First-principles data

Within DFT (LDA), HfSeTe (P3m1) is found to have a density of states within about 0.2 eV of the Fermi energy of 0.234 states/eV per atom and an avg. Fermi velocity vF of 4.294 10⁵ m/s.
A 2D slab of ordered MoSe0.5S1.5 was studied in DFT (LDA) (remark: doubtful), where its EA equals 4.0 eV.
Within rev-vdW-DF2, a 2D slab of CrPCl (P3m1) (layer count 1) is found to have an energy of cleavage of 0.4 J/m².
a (010)-oriented ordered Ga0.25Al0.75As0.75Sb0.25 surface (Cm) (slab thickness = 10.2 Å) was studied in PET-OMAD-S (machine-learned potential), where its specific surface energy equals 0.7 J/m².
A neutral Se-site vacancy (V(Se)) in a sheet of GaSe (periodic cell with 36 atoms) was studied in DFT (r2SCAN), where its calculated largest energy gap near the Fermi level equals 1.131 eV and its calculated gap between the highest occupied and lowest unoccupied levels equals 1.131 eV.
In the lab, bulk CsBr (CsCl type, Pm-3m) shows a band gap of 7.3 eV (mostly low-temperature values). a (001)-oriented rock-salt CsBr surface (Fm-3m) (slab thickness = 14.4 Å) was studied in hybrid DFT (HSE06), where its calculated min. direct gap equals 5.318 eV.
The (100) surface of CoNiB2 (Pmn21) (7.4 Å film) was studied in DFT (LDA), where its work function equals 5.5 eV.
Within MACE-MPA-0+D3(BJ) (machine-learned potential), ordered Ba0.5Sr0.5Zr0.5Ti0.5O3 (F-43m) is found to have an arithmetic mean of the Voigt and Reuss shear moduli of 94.11 GPa, a Hill Young's modulus EH of 237.1 GPa, a highest zone-center phonon frequency of the computed cell of 796.0 cm⁻¹, a Poisson's ratio (Hill) of 0.260, a longitudinal sound velocity vl (polycrystalline) of 7.183 km/s and a S-wave velocity of the polycrystalline material of 4.092 km/s.
BiSbSeTe2 (R3m) was studied in PBE+D3(BJ), where its C44 equals 31.60 GPa.
Within DFT-PBEsol, Cd substituting for In (next to 4 As) in In2GaPAs2 (P3m1) (1 in 8) is found to have a unit-cell edge length a of 4.127 Å, a c lattice constant of 10.29 Å, a ⟨d⟩ from the doped site to its 4 NNs of 2.573 Å and a change in average atomic volume of -0.730 %.
a (001)-oriented rock-salt InN surface (slab thickness = 9.3 Å) was studied in PW91, where its specific surface energy equals 0.8 J/m².
Within hybrid DFT (HSE06), a (11-20)-oriented PbSnSTe surface (R3m) (slab thickness = 6.5 Å) is found to have an EA of 3.9 eV.
A 2D slab of 1T-HfSe2 (layer count 1) was studied in PBE+D3(BJ), where its electron effective mass m* equals 0.31 mₑ.
Within PET-MAD-S 1.6 (machine-learned potential), a sheet of NbWS4 (Pm) (1 layer) (remark: doubtful: it includes the strain energy of another functional's geometry) is found to have a formation energy of -1.1 eV atom⁻¹.
Experiment gives TiO2 (rutile, P42/mnm) a mean surface energy of 2.2 J/m² (calorimetry). Within DFT-PBE, a (100)-oriented TiO2-II surface (Pbcn) (slab thickness = 6.9 Å) is found to have a specific surface energy of 1.1 J/m².
Within PET-MAD-S 1.6 (machine-learned potential), a (010)-oriented FeB-type TiSi surface (slab thickness = 7.2 Å) is found to have a specific surface energy of 2.0 J/m².
In2Ga4PSbAs4 (Pm) was studied in DFT-PBE, where its In2Ga4PAs5–In2Ga4PSb5 mixing energy (Pm endmembers as reference) equals 12.48 meV per atom.
Cd substituting for Al (Cd(Al)) (next to 1 Ag and 4 Al) in La2AuAgAl6 (Cmm2) (sublattice concentration 1/18) was studied in PET-OMAD-S (machine-learned potential), where its energy of substitution equals 0.4 eV.
N substituting for O (N(O)) (next to 2 Hf and 1 Sn) in HfSnO4 (I41md) (12.5% N doping) was studied in DFT-PBEsol (remark: doubtful), where its maximum atom-resolved spin moment equals 0.536 Bohr magnetons.
A 2D slab of ordered InTe0.5Se0.5 (R3m) (layer count 2) was studied in r2SCAN+D3(BJ), where its electron effective mass m* equals 0.16 mₑ.
Within DFT-PBEsol, a neutral Zn-site vacancy (V(Zn)) (next to 4 Cd, 4 Pt and 4 Zn) in LiPt3CdZn3 (P-4m2) (32-atom cell, chemical potentials of the pure elements) is found to have an energy of formation of 0.7 eV.
MgZnRh4O8 (F-43m) was studied in MACE-MPA-0 (machine-learned potential), where its mean atomic volume equals 12 A^3/atom.
Within DFT-PBEsol, MgPbO3 (R3c) is found to have a unit-cell edge length a of 5.407 Å, a c lattice constant of 14.36 Å, a density ρ of 7.661 g cm⁻³, an average nearest-neighbor distance ⟨dNN⟩ of 2.076 Å and a smallest interatomic separation of 2.061 Å.
Zn substituting for Cu (Zn(Cu)) (6-fold site) in LuCu5 (F-43m) (sublattice concentration 1/20) was studied in DFT (r2SCAN), where its energy of substitution equals -0.2 eV.